Formula & Space group & System & Theory & Remark & Result \\
\hline
C3H6MoN2O6 & P2_1/m & - & r2SCAN+rVV10 & doubtful & hole eff. mass (directional harmonic avg.) 6.776 m_0 \\
MoW3Te8 (molybdenum tungsten telluride) & Imm2 & under biaxial strain of +2% in the (010) plane, other dimensions fixed & rev-vdW-DF2 & doubtful & hole eff. mass (directional harmonic avg.) 1.240 m_0 \\
KTlBr2 (potassium thallium bromide) & R-3m & - & MS2 & - & hole eff. mass (directional harmonic avg.) 1.166 m_0 \\
Na2CdBr4 & Cmmm & -2.25% uniaxial strain along [001] & mTASK & doubtful & hole eff. mass (directional harmonic avg.) 1.699 m_0 \\
InGa2AlSb4 (indium gallium aluminum antimonide) & Aem2 & - & PBEsol & doubtful: the gap is so narrow that the bands may be inverted & hole eff. mass (directional harmonic avg.) 0.044 m_0 \\
Pb3SnHf2O9 (lead tin hafnium oxide) & P4/mmm & under 1.5 GPa & mBJ & - & hole eff. mass (directional harmonic avg.) 0.625 m_0 \\
ScSiO & R-3m & on the lattice of YSiO & r2SCAN & doubtful: the gap is so narrow that the bands may be inverted & hole eff. mass (directional harmonic avg.) 0.763 m_0 \\
Cu4I3Cl & P-43m & -1.5% biaxial strain in the (001) plane & PBEsol & - & hole eff. mass (directional harmonic avg.) 0.437 m_0; E(ε) − E(0) 1.676 meV/atom; avg. in-plane stress (+ = tension) -0.674 GPa \\
MnK2GeF6 & R-3 & - & MS-B86bl & - & hole eff. mass (directional harmonic avg.) 0.789 m_0; largest local spin magnetic moment μ_spin 4.594 μ_B \\
HfPt2S6 & P-31m & - & rev-vdW-DF2 & - & hole eff. mass (directional harmonic avg.) 0.693 m_0; shear modulus (VRH average) 12.78 GPa; polycrystalline Young's modulus (Hill) 34.29 GPa; elastic constant C11 111.8 GPa; elastic constant C12 41.13 GPa \\
PdPbSe2O6 & C2/c & - & PBEsol & - & hole eff. mass (directional harmonic avg.) 1.423 m_0 \\
TeAsBr & P3m1 & - & r2SCAN+D3(BJ) & - & hole eff. mass (directional harmonic avg.) 0.689 m_0; shear modulus (VRH average) 17.79 GPa; polycrystalline Young's modulus (Hill) 44.15 GPa; relative total energy (C2/m phase taken as zero) -21.00 meV/atom; Poisson's ratio νH in the Hill approximation 0.241 \\